Computed values

BiAsSe₂Te, two-dimensional (2D) nanosheet, biaxial in-plane strain ε = +1% / HSE03 / calculated smallest direct gap: 1.448 eV